optB86b-vdW predicts that LaScTiIr2 (I-4m2, No. 119) has an electronic DOS in a window of about ±0.2 eV centered on the Fermi energy of 0.965 states/eV per atom. DFT-PBEsol gives CsRbAs3 (Fmmm) a harmonic mean of the directional hole effective masses of 0.466 mₑ.